* monoclinic Ga1 In1 N3 Sc1 in No. 8, neutral antisite scandium on the gallium sublattice (ScGa) (site 1 of 2), 36-atom cell, chemical potentials of the pure elements: HSE06 (remark: doubtful: it includes the strain energy of another functional's geometry) defect formation energy -2.83 eV
* orthorhombic F1 H2 O1 Rb1 in No. 62, substitutional selenium on the fluorine site (SeF), substitution level 1/8: PBEsol+D3 total magnetization of the cell 1 μ_B, maximum spin magnetic moment on a single atom 0.839 μ_B
* monoclinic In3 Mg8 in No. 12: HSE06 (remark: doubtful: it includes the strain energy of another functional's geometry) ΔH<sub>f</sub> -0.09 eV per atom
* monoclinic As4 Ga3 In1 in No. 6: r2SCAN lattice parameter a 6.715 Å, cell length b 4.066 Å, lattice parameter c 7.068 Å
* GeTe, As substituting for Te (2-fold site) in a sheet, 1 in 16: PBEsol lattice parameter a 4.574 Å, cell length b 8.519 Å, thickness between the outermost atoms 3.571 Å, average distance from the dopant site to its 2 nearest neighbors 2.466 Å, per-atom area change ΔA/A<sub>0</sub> -1.632 %
* Ga2 Y3 Zn1, (110) thin film, approximately 10 Å thick: PBEsol electron work function 3.59 eV
* In3GaAl4Sb8 in Pm: PBEsol calculated band gap 0.28 eV
* tetragonal Al3 In2 P5 in No. 119, neutral antisite indium on the aluminum sublattice (InAl) (site 2 of 2), 30-atom cell, chemical potentials of the pure elements: r2SCAN defect formation energy 0.71 eV